Computed values

Task: estimate the GW (G0W0 from r2SCAN) result for CoNbO3 (R-3).
Answer: calculated minimum direct band gap 0.558 eV

Task: estimate the DD-r2SCANH result for CaTeF6 (Fm-3m).
Answer: calculated minimum direct band gap 8.397 eV